Task: estimate the PET-MAD result for the (131) NiLaGe2 surface (No. 63).
Answer: non-dissociative CH4 adsorption energy for structures optimised and evaluated with a machine-learning interatomic potential -0.41 eV